InSi2 in R-3m, on the lattice of InGa2
functional: LDA+SOC
near-Fermi-level density of states (DOS, window half-width ≈ 0.2 eV): 0.461 states/eV per atom
average vF: 7.894 10⁵ m/s

ZrTi2S4Se2 in P3m1, (0001) in-plane biaxial strain of +1%, no out-of-plane cell relaxation
functional: DFT (LDA)
near-Fermi-level density of states (DOS, window half-width ≈ 0.2 eV): 0.252 states/eV per atom
E_strained − E_unstrained: 1.728 meV/atom
average of the two in-plane principal stresses (tension taken as positive): 1.585 GPa